First-principles data

Formula	Symmetry	System	Theory	Remark	Result
reaction Ru(C2H5)Cp(CO)2* → Ru(cyclo[CCHCHCHCH])(C2H5)(CO)2* + H* on Ru(10-15) precovered with 4.1 C2H5 per nm²	-	1.69 nm² cell	harmonic transition-state theory on r2SCAN+rVV10//rev-vdW-DF2	the same calculation in rev-vdW-DF2 missed its lab check on clean surfaces' barriers; the barrier may be far too high, as the path may not begin at the reactant's lowest pose; any barrier to entering the layer is left out; may be too fast, as any rise to the separated fragments isn't counted	log10 of the reactive sticking probability at 300 °C, assuming no blocking by the layer 0.0
MoS2	-	recoiling S atom, 2H polytype, bonded to 3 Mo, 150-atom cell at 0 K, at r2SCAN+rVV10's lattice, kicked along [-1 0.24 0.76 0.03], 38° from pointing at a bonded neighbour, on a line that passes 0.9 Å from the S atom 3.0 Å ahead, one trajectory after a recoil of 18.8 eV	r2SCAN molecular dynamics	-	kinetic energy of the primary knock-on atom at 4.27 fs 17.34 eV; kinetic energy of the primary knock-on atom at 5.37 fs 16.43 eV; kinetic energy of the primary knock-on atom at 7.67 fs 13.99 eV; kinetic energy of the primary knock-on atom at 11.56 fs 10.02 eV; kinetic energy of the primary knock-on atom at 17.62 fs 8.53 eV; kinetic energy of the primary knock-on atom at 27.36 fs 7.23 eV
wurtzite AlN co-doped with Hf on 2.08% of cation sites and C on 2.08% of anion sites	-	stress-free, one quasi-random Al47HfCN47 cell, lowest unconstrained path found for polarization reversal in 48 formula units	HSE06 on r2SCAN+rVV10 geometries	not checked against measurements	barrier height for polarization switching 82.8 meV per formula unit
a-Al2O3 functionalized with OH at 7.2 groups/nm²	-	surface O atom (bonded to H and 2 Al, and to Hf of the adsorbate; donating an H bond to O; 1.3 Å below the adsorbate-free surface's top heavy atom) beside intact adsorbed Hf(OtBu)4, coverage 0.45 per nm²	r2SCAN+rVV10	one small patch, and a learned potential made the glass; the surface is metastable, as it has a lower form; partly dissociated, with a bond stretched by over 18%; a bond of the surface opens	bonded O–H distance 0.99 angstrom; O-Al bond length (min) 1.89 angstrom; maximum O–Al bond length 1.93 angstrom; O(surface)-Hf(adsorbate) bond distance 2.60 angstrom; H···O hydrogen-bond length (as donor) 1.89 angstrom
bare (110) face of W	-	one impact of a neutral 50 eV Ar atom, incident at 55° from the normal, on a line that passes 1.26 Å from W at the top and 1.01 Å from W at the top, slab at 0 K, depths below the host's highest atom, negative above it	r2SCAN molecular dynamics	one trajectory, not a mean	change in potential energy ΔU at t = 26.1 fs 2.36 eV; change in potential energy ΔU at t = 30.4 fs 6.26 eV; change in potential energy ΔU at t = 40.1 fs 9.57 eV; change in potential energy ΔU at t = 46.3 fs 17.42 eV; change in potential energy ΔU at t = 50.8 fs 8.16 eV; change in potential energy ΔU at t = 65.3 fs 3.79 eV
(2×1)-reconstructed germanium (100) surface with one chlorine atom bonded to each dimer atom	-	one impact of a neutral 25 eV Ar atom, incident along the normal, on a line that passes 0.90 Å from Cl 2.0 Å above the top and 0.65 Å from Ge at the top, slab at 0 K, at the moment of the greatest force on the projectile	r2SCAN meta-GGA	not checked against measurements; one trajectory, not a mean	E_pot relative to the resting slab plus the isolated projectile 10.24 eV
monoclinic HfO2	#14	defect pair of a Mg-for-Hf substitution and a Ti-for-Hf substitution, charge -1, spin 1/2, about C1 symmetry	DD-PBE0 on HSE06 geometries	this charge is never the stable one	N↑ − N↓ summed over all Hf atoms -0.03 electrons; N↑ − N↓ summed over all Mg atoms 0.00 electrons; N↑ − N↓ summed over all O atoms 1.03 electrons; N↑ − N↓ summed over all Ti atoms 0.00 electrons
amorphous oxide with a metal composition of In:Ga:Zn = 4:1:1	-	O atom (bonded to 3 In and 1 Zn; 3.07 Å from the defect) at an O vacancy with one H 4.1 Å away (charge -1; as H on metal; the missing O was bonded to 3 In and 1 Ga; the metals nearest to the vacant site are In at 1.6 Å, In at 1.7 Å, In at 2.5 Å, In at 3.3 Å and In at 3.4 Å)	r2SCAN meta-GGA	such values missed their lab check; a learned potential made the glass; it may ionize in a larger cell; metals trap two of the electrons, and in HSE06 such forms are almost never as stable as charge +1	¹⁷O quadrupole coupling C_Q (eQV_zz/h) 3.59 MHz; η (EFG) 0.35
Ni2Si	#62	diffusion of interstitial S, in the fastest direction, along [010], under 1 bar of S2, as if the solution stayed dilute and no compound formed	r2SCAN+rVV10 + harmonic transition-state theory on rescaled r2SCAN geometries and vibrations	not checked against measurements; the small cell strains the interstitial, raising its energy; the small cell strains the saddle, raising its energy; an unconverged hop may be higher	log₁₀ of the permeability Φ (atoms m⁻¹ s⁻¹) at 100 °C -36.2; log₁₀ of the permeability Φ (atoms m⁻¹ s⁻¹) at 400 °C -12.6; log₁₀ of the permeability Φ (atoms m⁻¹ s⁻¹) at 800 °C -1.6
gaseous SnEt	-	name: ethyltin	binary-encounter-Bethe (BEB) theory on Hartree-Fock orbitals with an ωB97M-V threshold	this method missed its lab check	peak value of the total electron ionisation cross-section Q_ion 10.8 Å²
OsSi	#221	free-standing 1.18 nm diameter [110] nanowire, 36 atoms per repeat, as Os18Si18, 300 K, current along the wire	RPBE on rescaled r2SCAN geometries	not checked against measurements; functionals differ widely on its moments; its moments gain little, and may vanish with more k-points	Sharvin conductance 9.67 G₀; ballistic conductance per unit cross-sectional area 0.667 ×10¹⁵ S/m²; ballistic G/A as a fraction of the bulk value 1.39; bulk-normalized conductivity (CRTA, same τ as bulk) 0.405; percentage of ballistic conductance carried by majority-spin electrons 50 %
polar orthorhombic (Pca21) HfO2 with Tb on 18.8% of the cation sites and compensating vacancies on 4.69% of the O sites	-	stress-free, one quasi-random Hf26Tb6O61 cell	r2SCAN+rVV10	not checked against measurements; the polar phase is strongly distorted	⟨ε∞⟩ 4.57